First-principles data

NpPu₃S₄ [Pm3̄m]; r²SCAN; density of states at the Fermi energy including spin-orbit interaction: 0.83 per eV per atom
CuCrTaS4 [Imma]; r²SCAN; density of states at the Fermi energy including spin-orbit interaction: 0.33 per eV per atom; cohesive energy Ec including the spin-orbit interaction: 4.76 eV/atom